First-principles data

According to LAK on r2SCAN geometries, a Zn atom (neighbours O at 1.87, 1.93 and 1.99 Å; nearest metal Ga at 3.06 Å; 2.1 Å from the defect) at an O vacancy holding one H (charge 0; as H on metal; the missing O was bonded to 2 Ga and 1 Zn; nearest metals Zn at 2.1 Å, In at 2.1 Å, In at 2.5 Å, Ga at 3.2 Å and Ga at 3.6 Å) in amorphous phase of In-Ga-Zn-O with 2:3:1 cation stoichiometry (remark: a learned potential made the glass; this form is never the stable one in HSE06) has a net s spin on the atom (in its PAW sphere) of 0.003 electrons, a net p spin on the atom (in its PAW sphere) of 0.011 electrons and a net d spin on the atom (in its PAW sphere) of 0.014 electrons. According to LAK on r2SCAN geometries, a Ga atom (neighbours O at 1.84, 1.86, 1.86 and 1.86 Å; nearest metal Ga at 2.75 Å; 4.21 Å from the defect) at an O vacancy holding one H (charge 0; as H on metal; the missing O was bonded to 3 Ga; nearest metals Ga at 1.6 Å, Ga at 1.7 Å, Ga at 1.9 Å, Zn at 3.2 Å and Ga at 3.3 Å) in amorphous oxide of Ga and Zn in the atomic ratio 5:1 (remark: a learned potential made the glass; this form is never the stable one in HSE06) has a net s spin on the atom (in its PAW sphere) of 0.003 electrons, a net p spin on the atom (in its PAW sphere) of 0.003 electrons and a net d spin on the atom (in its PAW sphere) of 0.000 electrons. According to r2SCAN meta-GGA, an O atom (neighbours Zn at 2.09 Å (which has 4 O), In at 2.10 Å (4 O), In at 2.29 Å (6 O), In at 2.34 Å (6 O); H at 2.17 Å; 2.17 Å from the defect) at interstitial H (charge 0; as H on metal; nearest metals Zn at 1.7 Å, In at 2.1 Å, In at 2.7 Å, In at 3.1 Å and Ga at 3.3 Å) in glassy InGaZnO$_{4}$ (remark: a learned potential made the glass; the structure isn't a minimum in HSE06; this form is never the stable one in HSE06) has a net s spin on the atom (in its PAW sphere) of 0.007 electrons and a net p spin on the atom (in its PAW sphere) of 0.167 electrons. According to LAK on r2SCAN geometries, a Ga atom (neighbours O at 1.79, 1.83 and 1.85 Å; nearest metal Ga at 2.88 Å; 1.65 Å from the defect) at an O vacancy (charge +1; the missing O was bonded to 3 Ga; nearest metals Ga at 1.6 Å, Ga at 1.9 Å, Ga at 2.4 Å, Zn at 3.5 Å and Zn at 3.7 Å) in amorphous oxide of Ga and Zn in the atomic ratio 1:2 (remark: a learned potential made the glass; this form is never the stable one in HSE06) has a net s spin on the atom (in its PAW sphere) of 0.046 electrons, a net p spin on the atom (in its PAW sphere) of 0.073 electrons and a net d spin on the atom (in its PAW sphere) of 0.013 electrons.